DFT results

vdW-DF2 predicts that monoclinic ordered WS1.75Te0.25 (Cm, monoclinic) (uniaxially strained by +0.8% along [100]) has a reciprocal of the direction-averaged inverse hole effective mass of 0.743 m0.
PBE predicts that tetragonal ordered Ba0.5Ca0.5TiO3 (P4mm, tetragonal) (remark: doubtful) has a reciprocal of the direction-averaged inverse hole effective mass of 1.633 m0.